Y3AsTe2 (I4/mmm) by r2SCAN+rVV10 → density 6.00 g cm⁻³, decomposition energy (negative if stable) 41 meV atom⁻¹, atomisation energy per atom 5.19 eV per atom, density of states at the Fermi level 0.33 per eV per atom